Calculated properties

Q: What does mBEEF give for Nb4Pb2SrBa2O15 (P3m1, #156) (remark: doubtful: it includes the strain energy of another functional's geometry)?
A: The E_mix (ref. Ba3Pb2Nb4O15 and Sr3Pb2Nb4O15, both P3m1) is -2.013 meV per atom.